Calculated properties

With RPBE, we obtain for interstitial N at the coincidence interface of tetragonal MoSi2(110) with N-terminated TiN(111) (solute coverage 1 atom per 0.71 nm², 4:9 coincidence cell, 0.1° rotation, TiN strained 0.9% and 0.6%) (remark: the same calculation in r2SCAN missed its lab check; an idealized interface, with no sites tried inside the TiN; the fracture surfaces are metastable) a Rice-Wang change in the work of separation per solute atom (negative if embrittling) (solute on the MoSi2 fracture surface) of -1.68 eV.
With GGA-PBEsol, we obtain for P at the coincidence interface of Mo(110) with N-terminated WC-type TaN(0001) (one solute atom per 1.05 nm², matched at 15:14 surface cells, rotated by 0.4°, TaN strained by 1.4% and -0.7%) (remark: the same calculation in r2SCAN missed its lab check; an idealized interface, with no sites tried inside the TaN; the fracture surfaces are metastable) a Rice-Wang change in the work of separation per solute atom (negative if embrittling) (solute on the Mo fracture surface) of -1.55 eV.
With GGA-PBEsol, we obtain for Cl substituting for Si at the coincidence interface of C54 TiSi2(001) with bcc Ta(110) (one solute atom per 1.18 nm², matched at 6:15 surface cells, rotated by 10.7°, Ta strained by 1.6% and 0.2%, with a the shortest axis and c the longest) (remark: the same calculation in r2SCAN missed its lab check; an idealized interface, with no sites tried inside the Ta; the conductor would break within itself first) a Rice-Wang change in the work of separation per solute atom (negative if embrittling) (solute on the TiSi2 fracture surface) of -2.30 eV.
With GGA-PBEsol, we obtain for Co solute at the Σ9(114)[1-10] STGB in fcc Ir (solute coverage of one atom per 1.25 nm²) (remark: only its sign in r2SCAN was checked against measurements; the parted cell's thin grains changed as it relaxed) a Rice-Wang change in the work of separation per solute atom (negative if embrittling) (solute at its most stable site on either fracture surface) of -0.12 eV.
With RPBE, we obtain for tantalum segregated at the Cu(111)∥Ti(0001) coincidence interface (1 solute per 0.66 nm², 4:3 surface unit cell match, twist angle 30°, Ti strain -0.6% and -0.6%) (remark: the same calculation in r2SCAN missed its lab check; an idealized interface, with no sites tried inside the Ti; the conductor would break within itself first) a Rice-Wang change in the work of separation per solute atom (negative if embrittling) (solute on the Cu fracture surface) of 0.37 eV.
Calculations on arsenic substituted on an Si site at the coincidence interface of tetragonal MoSi2(110) with ruthenium(0001) (1 solute per 1.24 nm², 7:19 surface unit cell match, twist angle 4.2°, Ru strain 1.6% and 1.3%) with GGA-PBEsol (remark: the same calculation in r2SCAN missed its lab check; an idealized interface, with no sites tried inside the Ru; the conductor would break within itself first) yield a Rice-Wang change in the work of separation per solute atom (negative if embrittling) (solute on the MoSi2 fracture surface) of -0.42 eV.
Calculations on F segregated at the Σ5 (210)[001] symmetric tilt grain boundary in fcc Au (solute coverage of one atom per 0.76 nm²) with GGA-PBEsol (remark: only its sign in r2SCAN was checked against measurements) yield a Rice-Wang change in the work of separation per solute atom (negative if embrittling) (solute left where the cleavage finds it) of -0.62 eV.
With RPBE, we obtain for the Ta atom at a Σ9 [1-10] asymmetric tilt boundary with (111)/(-1-15) boundary planes in fcc Cu (solute coverage of one atom per 1.00 nm²) (remark: only its sign in r2SCAN was checked against measurements) a Rice-Wang change in the work of separation per solute atom (negative if embrittling) (solute left where the cleavage finds it) of 0.94 eV.
With GGA-PBEsol, we obtain for W-site Sn at the symmetric tilt grain boundary with (112) boundary plane and [1-10] tilt axis in C11b WSi2 (solute coverage of one atom per 0.82 nm²) (remark: not checked against measurements) a Rice-Wang change in the work of separation per solute atom (negative if embrittling) (solute left where the cleavage finds it) of -3.18 eV.
With r2SCAN meta-GGA, we obtain for Cl at the Σ9 symmetric tilt boundary with GB plane (221) and tilt axis [1-10] in bcc W (solute coverage of one atom per 0.90 nm²) (remark: only its sign was checked against measurements) a Rice-Wang change in the work of separation per solute atom (negative if embrittling) (solute left where the cleavage finds it) of -3.76 eV and a change in the work of separation per area (solute left where the cleavage finds it) of -0.67 J/m².
With GGA-PBEsol, we obtain for substitutional Ti on a Mo site at the tetragonal MoSi2(110)/β-Si3N4(0001) coincidence interface (solute coverage 1 atom per 0.53 nm², 3:1 coincidence cell, 29.9° rotation, Si3N4 strained 3.1% and 2.8%) (remark: the same calculation in r2SCAN missed its lab check; an idealized interface, with no sites tried inside the Si3N4; the fracture surfaces are metastable) a Rice-Wang change in the work of separation per solute atom (negative if embrittling) (solute on the MoSi2 fracture surface) of -0.49 eV.
With GGA-PBEsol, we obtain for B at the Cu(111)/3C-SiC(111) coincidence interface with Si-terminated SiC (solute coverage 1 atom per 0.72 nm², 13:9 coincidence cell, 13.9° rotation, SiC strained -1.4% and -1.4%) (remark: the same calculation in r2SCAN missed its lab check; an idealized interface, with no sites tried inside the SiC; the conductor would break within itself first) a Rice-Wang change in the work of separation per solute atom (negative if embrittling) (solute on the Cu fracture surface) of 0.67 eV.